## PdGa2Al2Ge in R3m, #160, (11-20) surface, 6.4 Å film
GGA-PBEsol results
work function φ: 4.43 eV

## MgAl in R-3m, #166, (10-10) surface, 8.8 Å film
PBE+rVV10L results
work function φ: 3.82 eV

## PdAu3, slab model of the (111) surface, about 9 Å thick, with Cu for the outermost Au
vdW-DF-cx results
work function φ: 4.69 eV

## TaPbPCl in P3m1, #156, isolated sheet, 2 layers
DFT-LDA results
remark: doubtful
work function φ: 4.15 eV

## hafnium phosphide in Fm-3m, #225, (001) surface, 7.9 Å film
GGA-PBEsol results
work function φ: 3.76 eV

## FeCoNi2 in Pmmm, #47, (110) surface, 4.0 Å film
GGA-PBEsol results
work function φ: 5.10 eV

## RhCuAl4 in I422, #97, (100) surface, 5.9 Å film
DFT-LDA results
work function φ: 4.48 eV

## Ge3Si2C in Imm2, (100) surface, 7.3 Å film
DFT-LDA results
work function φ: 4.98 eV

## ordered W0.5Mo0.5N in Imm2, #44, (100) surface, 4.3 Å film
r²SCAN results
work function φ: 4.25 eV

## C54-titanium disilicide, (100) surface, 3.6 Å film
WC results
work function φ: 3.71 eV
experiment: TiSi2 (Fddd): work function = 3.95 eV

## tetragonal WSi2 in I4/mmm, (001) surface, 11.8 Å film
DFT-LDA results
work function φ: 4.63 eV
experiment: WSi2 (I4/mmm): work function = 4.7 eV (approximate mid-value of reported values)

## MnIrSi in Pnma, (010) surface, 7.7 Å film
GGA-PBE results
work function φ: 4.74 eV

## BiSb3O4Br4, Pb_{Sb} defect (site 2 of 2) in a sheet, 1 in 6
DFT-LDA results
remark: doubtful
work function φ: 6.71 eV

## PtGa in P213, (110) surface, 3.5 Å film
GGA-PBE results
work function φ: 4.66 eV

## hafnium silicon selenide in P4/nmm, #129, (100) surface, 5.3 Å film
revPBE results
work function φ: 4.68 eV

## NiCuAl2 in Imm2, (100) surface, 5.5 Å film
GGA-PBEsol results
work function φ: 4.05 eV